First-principles data

Calculations on trigonal Al9Sc2Zr (No. 164) with LDA (remark: doubtful) yield an enthalpy of mixing ΔH_mix from the Pm-3m end members ScAl3 and ZrAl3 of -2.895 meV per atom.

With HSEsol, we obtain for Zr2ScAl9 (P-3m1) (remark: doubtful: it includes the strain energy of another functional's geometry) an enthalpy of mixing ΔH_mix from the Pm-3m end members ScAl3 and ZrAl3 of -1.324 meV per atom.